Calculated properties

Compound  System  Theory  Remark  Result
amorphous SiO2 surface with an OH density of 4.1 nm⁻²  reaction O-H* + Ir(MeCp)(chd) → O-Ir(MeCp)(chd·H)* (Ir(MeCp)(chd) = (1,3-cyclohexadiene)(methylcyclopentadienyl)iridium) at a full inhibitor layer of (dimethylamino)trimethylsilane (bound by SiMe3(NMe2) + H* → SiC3H9* + C2H7N; 2.8 per nm²), slab cell with a surface area of 1.45 nm²  ωB97M-V//r2SCAN+rVV10  not checked against measurements; from a constrained structure, not a true saddle; one patch of a glass that a learned potential made; the slab has a lower form  energy of the transition state with respect to the separated reactants 5.03 eV; ETS − EIS, with the adsorbed state as initial state (IS) 5.80 eV; increase in TS energy caused by the inhibitor, relative to the uninhibited surface, each at its best site 5.00 eV
clean (100) surface of TiN  reaction [C4H10Si]H* + Ru(EtCp)2 → [C4H10Si]Ru(EtCp)* + EtCpH (Ru(EtCp)2 = bis(ethylcyclopentadienyl)ruthenium) at a full inhibitor layer of butylsilane (bound by SiH3(nBu) → SiC4H11* + ½ H2; 5.6 per nm²), slab cell with a surface area of 1.78 nm²  rev-vdW-DF2//r2SCAN+rVV10  not checked against measurements; from a constrained structure, not a true saddle; other bonds change too  energy of the transition state with respect to the separated reactants 7.44 eV; ETS − EIS, with the adsorbed state as initial state (IS) 7.86 eV
Ru(0001) (clean surface)  reaction HfCp2Me2 → C12H15Hf* + H* (by C-H scission; HfCp2Me2 = bis(cyclopentadienyl)dimethylhafnium) at a full inhibitor layer of butanethiol (bound by BuSH → C4H9S* + ½ H2; 5.7 per nm²), slab cell with a surface area of 1.57 nm²  rev-vdW-DF2//r2SCAN+rVV10  not checked against measurements; from a constrained structure, not a true saddle; the inhibitors move aside, over an unknown barrier  energy of the transition state with respect to the separated reactants 5.32 eV; ETS − EIS, with the adsorbed state as initial state (IS) 5.80 eV; increase in TS energy caused by the inhibitor, relative to the uninhibited surface, each at its best site 6.35 eV
W(110) (clean surface)  reaction [C8H17S]* + Hf(NMe2)4 → NMe2* + [C8H17S]Hf(NMe2)3 (Hf(NMe2)4 = tetrakis(dimethylamido)hafnium) at a full inhibitor layer of 1-octanethiol (bound by OctSH → C8H17S* + ½ H2; 6.1 per nm²), less one molecule per cell,, slab cell with a surface area of 1.48 nm²  r2SCAN+rVV10  not checked against measurements; an inhibitor lifts off the surface, over an unknown barrier; from a constrained structure, not a true saddle  energy of the transition state with respect to the separated reactants 5.67 eV; ETS − EIS, with the adsorbed state as initial state (IS) 6.24 eV
amorphous Si3N4 film surface with NH2 and NH site densities of 4.3 and 4.3 nm⁻², respectively  reaction N-H* + MoCl5 → N-MoCl4* + HCl at a full inhibitor layer of butyltrihydroxysilane (bound by Si(nBu)(OH)3 + NH2* → SiC4H11O3* + NH3; 3.4 per nm²), slab cell with a surface area of 1.16 nm²  HSE06-D3(BJ)//r2SCAN+rVV10  not checked against measurements; a higher saddle may lie on the way; from a constrained structure, not a true saddle; its edge-sharing tetrahedra may be unusually reactive; one patch of a glass that a learned potential made; the slab has a lower form  energy of the transition state with respect to the separated reactants 2.09 eV; increase in TS energy caused by the inhibitor, relative to the uninhibited surface, each at its best site 3.36 eV
amorphous HfO2 bearing 6.7 fluorine atoms per square nanometer  reaction F* + MoO2Cl2 → MoO2FCl2* (bound by one of its O in the place of that F), slab cell with a surface area of 1.19 nm²  HSE06-D3(BJ)//r2SCAN+rVV10  r2SCAN+rVV10 missed its lab check on barriers; a lower path may exist; one patch of a glass that a learned potential made; the slab has a lower form  energy of the transition state with respect to the separated reactants -0.21 eV
Cu(111) (clean surface)  reaction [C6H6N]* + Si(NCO)4 → NCO* + [C6H6N]Si(NCO)3 at a full inhibitor layer of aniline (bound by aniline → C6H6N* + ½ H2; 5.4 per nm²), less one molecule per cell,, slab cell with a surface area of 1.48 nm²  r2SCAN+rVV10  not checked against measurements; a higher saddle may lie on the way; a lower path may exist; an inhibitor lifts off the surface, over an unknown barrier; an unconfirmed saddle; its electronic state is in doubt; the true top may be higher  energy of the transition state with respect to the separated reactants 0.96 eV; ETS − EIS, with the adsorbed state as initial state (IS) 1.43 eV
wurtzite-structure (B4) CoO(0001) with 5.7 bridging OH per nm², standing in for the native oxide of cobalt  reaction [C4H9O3P]* + MoCl5 → Cl* + [C4H9O3P]MoCl4* at a full inhibitor layer of butylphosphonic acid (bound by BuPO3H2 → PC4H10O3* + H*; 2.8 per nm²), less one molecule per cell,, slab cell with a surface area of 1.40 nm²  optB88-vdW//r2SCAN+rVV10  not checked against measurements; a lower path may exist; from a constrained structure, not a true saddle; its electronic state is in doubt; the reference layer relaxed to a lower form; the top may be a constrained point on the way into the layer; this method nearly closes the oxide's gap  energy of the transition state with respect to the separated reactants -0.85 eV
bare cubic TaN(100), distorted  reaction Mo(C6H6)2 → Mo(C6H6)* + C6H6*, 1.54 nm² cell  optB88-vdW//r2SCAN+rVV10  r2SCAN+rVV10 missed its lab check on barriers; a structure isn't fully relaxed; from a constrained structure, not a true saddle; its electronic state is in doubt; the ideal slab's distortion is peculiar to this cell  energy of the transition state with respect to the separated reactants -1.11 eV
Mo(110) (clean surface)  reaction Mo(CO)6 → Mo(CO)5* + CO* at a full inhibitor layer of butanethiol (bound by BuSH → C4H9S* + ½ H2; 5.9 per nm²), slab cell with a surface area of 1.54 nm²  rev-vdW-DF2//r2SCAN+rVV10  not checked against measurements; a higher saddle may lie on the way; the inhibitors move aside, over an unknown barrier; the top is only an upper limit; the top may be a constrained point on the way into the layer  energy of the transition state with respect to the separated reactants 1.73 eV; increase in TS energy caused by the inhibitor, relative to the uninhibited surface, each at its best site 6.36 eV
hydroxylated wz-ZnO(0001) slab with a bridging OH surface density of 5.6 nm⁻²  reaction O-[C3H9Si]* + HfCl4 → O-HfCl3* + [C3H9Si]Cl at a full inhibitor layer of (dimethylamino)trimethylsilane (bound by SiMe3(NMe2) + H* → SiC3H9* + C2H7N; 2.8 per nm²), slab cell with a surface area of 1.44 nm²  rev-vdW-DF2//r2SCAN+rVV10  not checked against measurements; the polar slab has an unscreened field; the top may be a constrained point on the way into the layer  energy of the transition state with respect to the separated reactants 0.39 eV
amorphous Al2O3 bearing 7.2 fluorine atoms per square nanometer  reaction Hf(OtBu)4 → Hf(OtBu)3* + OtBu* (Hf(OtBu)4 = tetrakis(tert-butoxo)hafnium), slab cell with a surface area of 2.22 nm²  HSE06-D3(BJ)//r2SCAN+rVV10  r2SCAN+rVV10 missed its lab check on barriers; a higher saddle may lie on the way; an unconfirmed saddle; one patch of a glass that a learned potential made; the slab has a lower form  energy of the transition state with respect to the separated reactants -2.50 eV
Co(0001) (clean surface)  reaction CoCp(CO)2 → Co(C5H5)(CO)* + CO* (CoCp(CO)2 = dicarbonyl(cyclopentadienyl)cobalt) at a full inhibitor layer of (dimethylamino)trimethylsilane (bound by SiMe3(NMe2) → SiC5H14N* + ½ H2; 2.0 per nm²), less one molecule per cell,, slab cell with a surface area of 1.47 nm²  r2SCAN+rVV10  not checked against measurements  energy of the transition state with respect to the separated reactants -2.72 eV; ETS − EIS, with the adsorbed state as initial state (IS) 0.08 eV; increase in TS energy caused by the inhibitor, relative to the uninhibited surface, each at its best site -0.20 eV; E(adsorbed products) − E(separated reactants) -3.05 eV
Cu2O(100) with 5.6 bridging OH per nm² (a model of copper's native oxide), carrying the product of O-H* + Ru(dmpd)2 → O-Ru(dmpd)* + Hdmpd  reaction Ru(dmpd)* + H2 → RuH* + Hdmpd, slab cell with a surface area of 1.43 nm²  HSE06-D3(BJ)//r2SCAN+rVV10  not checked against measurements; a spin crossing wasn't calculated; the precursor's own reaction is doubtful; the reference surface relaxed to a lower form  energy of the transition state with respect to the separated reactants 0.12 eV
Rh(111) (clean surface)  reaction HfCl4 → HfCl3* + Cl* at a full inhibitor layer of butanethiol (bound by BuSH → C4H9S* + ½ H2; 7.0 per nm²), slab cell with a surface area of 0.99 nm²  optB88-vdW//r2SCAN+rVV10  not checked against measurements; a surface atom is drawn up, over an unknown barrier; its electronic state is in doubt; r2SCAN+rVV10's magnetism here may be an artefact; the top may be a constrained point on the way into the layer  energy of the transition state with respect to the separated reactants 4.86 eV; increase in TS energy caused by the inhibitor, relative to the uninhibited surface, each at its best site 6.76 eV